| formula | symmetry | case | method | remark | highest-frequency Γ mode without LO–TO splitting [cm-1] |
|---|---|---|---|---|---|
| Al2In2NP3 | Amm2, No. 38 | ε_biax = -4.5% in the (001) plane | vdW-DF2 | without LO-TO splitting | 564 |
| Si2GeGa | Cm, No. 8 | - | HSE06 hybrid DFT | without LO-TO splitting | 432 |
| stannite CdCu2SiTe4 | I-42m, No. 121 | [100] axis strained uniaxially by -1% | r2SCAN meta-GGA | without LO-TO splitting | 352 |
| nickel antimonide Ni3Sb | Pm-3m, No. 221 | - | PET-OMat-S (machine-learned potential) | without LO-TO splitting | 243 |